First-principles data

Crystal & Symmetry & Theory & Calculated energy band gap [eV] \\
\hline
orthorhombic Cs2K2Sr2Ti3Ta2O14F2 & Fmm2 & r2SCAN+rVV10 & 2.01 \\